Calculated properties

Q: What does DFT (PBEsol) give for the tin lead germanide SnPbGe2 [Pmm2, no. 25] (-0.8% equibiaxial strain in (100))?
A: The longest Pb–X distance (X = first-shell neighbor) is 2.855 angstrom and the out-of-plane strain ε⊥ for the (100) orientation is 0.816 %.

Task: estimate the DFT (PBE) result for ZrNbCSi [R3m, no. 160].
Answer: E_f -0.59 eV/atom